First-principles data

Ag2MnSnS4 (Pmn21), at 300 K; r2SCAN meta-GGA; κ_L ∥ a (within one 100 nm grain): 0.98 W m⁻¹ K⁻¹; κ_L along b in a single 100 nm grain: 0.53 W m⁻¹ K⁻¹; lattice contribution to the thermal conductivity along c within one grain of size 100 nm: 0.69 W m⁻¹ K⁻¹
MgGaRhO4 (Imma), at 300 K; r2SCAN meta-GGA; κ_L ∥ a (within one 100 nm grain): 20 W m⁻¹ K⁻¹; κ_L along b in a single 100 nm grain: 24 W m⁻¹ K⁻¹; lattice contribution to the thermal conductivity along c within one grain of size 100 nm: 15 W m⁻¹ K⁻¹
scheelite-type silver pertechnetate, at T = 300 K; r2SCAN meta-GGA; κ_L ∥ a (within one 100 nm grain): 0.93 W m⁻¹ K⁻¹; κ_L along b in a single 100 nm grain: 0.93 W m⁻¹ K⁻¹; lattice contribution to the thermal conductivity along c within one grain of size 100 nm: 0.80 W m⁻¹ K⁻¹
MgInAlTe4 (I-4), at T = 300 K; r²SCAN+rVV10; κ_L ∥ a (within one 100 nm grain): 2.0 W m⁻¹ K⁻¹; κ_L along b in a single 100 nm grain: 2.0 W m⁻¹ K⁻¹; lattice contribution to the thermal conductivity along c within one grain of size 100 nm: 2.1 W m⁻¹ K⁻¹
La4O4Se3 (Amm2), at 300 K; r2SCAN meta-GGA; κ_L ∥ a (within one 100 nm grain): 3.4 W m⁻¹ K⁻¹; κ_L along b in a single 100 nm grain: 4.5 W m⁻¹ K⁻¹; lattice contribution to the thermal conductivity along c within one grain of size 100 nm: 1.6 W m⁻¹ K⁻¹
Sr2Cu3O4Cl2 (I4/mmm), at T = 300 K; r2SCAN meta-GGA; κ_L ∥ a (within one 100 nm grain): 4.4 W m⁻¹ K⁻¹; κ_L along b in a single 100 nm grain: 4.4 W m⁻¹ K⁻¹; lattice contribution to the thermal conductivity along c within one grain of size 100 nm: 0.94 W m⁻¹ K⁻¹
AgCu2VSe4 (P-42m), at T = 600 K; r2SCAN meta-GGA; κ_L ∥ a (within one 100 nm grain): 1.1 W m⁻¹ K⁻¹; κ_L along b in a single 100 nm grain: 1.1 W m⁻¹ K⁻¹; lattice contribution to the thermal conductivity along c within one grain of size 100 nm: 0.77 W m⁻¹ K⁻¹
BaSiS3 (C2/c), at T = 600 K; r²SCAN+rVV10; κ_L ∥ a (within one 100 nm grain): 0.46 W m⁻¹ K⁻¹; κ_L along b in a single 100 nm grain: 0.46 W m⁻¹ K⁻¹; lattice contribution to the thermal conductivity along c within one grain of size 100 nm: 0.67 W m⁻¹ K⁻¹
BaCaMn2O5 (P4/mmm), at 300 K; r²SCAN+U; κ_L ∥ a (within one 100 nm grain): 7.5 W m⁻¹ K⁻¹; κ_L along b in a single 100 nm grain: 7.5 W m⁻¹ K⁻¹; lattice contribution to the thermal conductivity along c within one grain of size 100 nm: 3.4 W m⁻¹ K⁻¹